## P42/mnm SnO<sub>2</sub> with [Ge_Sn] = 1.7×10²¹ cm⁻³ (6.25% of Sn sites), neutral dopants in a periodic supercell, undoped r2SCAN lattice parameters, without SOC
TASK on r2SCAN geometries results
remark: not checked against measurements
doping-induced valence band edge shift (aligned at the host cores): 0.088 eV
Bloch spectral weight of the VB edge: 97 %
Ge character of the VBM: 0.0 %
shift of the conduction band minimum on doping, referenced to the host atomic cores: -0.126 eV
unfolded weight at the conduction band edge E<sub>c</sub>: 99 %
Ge character of the CBM: 4.6 %

## gas-phase reaction Ru(cymene)(chd) → Ru(chd) + cymene, chd: 1,3-cyclohexadiene, cymene: p-cymene
CCSD(T)//PBE0-D3(BJ) results
remark: not checked against measurements
ΔH_298K of reaction: 348.8 kJ/mol

## Si(100)-(2×1), with one Cl on each dimer atom, reaction PH2(tBu) → PH(tBu)* + H* (opening one of the surface's Si-Si bonds; PH2(tBu) = (tert-butyl)phosphine), 1.18 nm² cell
HSE06-D3(BJ)//r2SCAN+rVV10 results
remark: not checked against measurements
E(adsorbed products) − E(separated reactants): 0.23 eV

## the reaction CH2NH2* → CH2NH* + H* on Ir(111)
optB88-vdW//rev-vdW-DF2 results
remark: the same calculation in rev-vdW-DF2 missed its lab check
reaction barrier measured from the adsorbed reactant: 1.29 eV

## gaseous Ge(O)H2, name: dihydridooxogermanium
binary-encounter-Bethe (BEB) theory on Hartree-Fock orbitals with an ωB97M-V threshold results
remark: not checked against measurements
total electron-impact ionization cross section at 12 eV: 0.403 Å²
total electron-impact ionization cross section at 15 eV: 1.10 Å²
total electron-impact ionization cross section at 20 eV: 2.41 Å²
total electron-impact ionization cross section at 30 eV: 4.28 Å²
total electron-impact ionization cross section at 50 eV: 5.71 Å²
total electron-impact ionization cross section at 70 eV: 5.98 Å²

## indium gallium oxide (amorphous, 1 In per 1 Ga), In atom (bonded to 4 O; to 6 O without the defect; 3.62 Å from the defect) at interstitial H (charge -1; as a hydroxyl; nearest metals Ga at 2.4 Å, In at 2.6 Å, In at 2.7 Å, Ga at 2.8 Å and Ga at 2.9 Å)
HSE06 on r2SCAN geometries results
remark: such values missed their lab check, which had only other elements; a learned potential made the glass; the structure isn't a minimum in HSE06; metals trap two of the electrons, and in HSE06 such forms are almost never as stable as charge +1; includes a lasting rearrangement of the glass
QCC C_Q for In-115: -245 MHz

## the reaction CH2OH* → CH2* + OH* on Mo(110)
rev-vdW-DF2 results
remark: this method missed its lab check
reaction barrier measured from the adsorbed reactant: 0.21 eV

## an interstitial H2 molecule in amorphous Ga-Zn oxide (Ga:Zn = 1:2), mean over sites beside voids
HSE06 (relaxed in HSE06) results
remark: a learned potential made the glass; not checked against measurements
lowest single-step barrier for H<sub>2</sub> → M–H + OH (q = 0): 0.46 eV
minimum activation energy for a single H<sub>2</sub> diffusion jump in the 0 charge state: 0.87 eV